DFT results

r2SCAN meta-GGA predicts that an In atom (bonded to 6 O; 3.48 Å from the defect) at an O vacancy (charge +2; the missing O was bonded to 1 In, 1 Ga and 1 Zn; nearest metals Ga at 2.1 Å, In at 2.5 Å, Zn at 2.5 Å, In at 3.3 Å and Ga at 3.4 Å) in InGaZnO4 (amorphous, low density, 4.75 g/cm³) (remark: not checked against measurements; a learned potential made the glass; without the cell's charged background, about 0.2 eV higher per unit of positive charge; with the core hole its sign may differ) has an initial-state In 1s binding-energy shift (relative to its element's mean in the defect-free film) of -0.10 eV and an initial-state In 1s binding-energy shift (relative to the same atom without the defect) of 0.11 eV.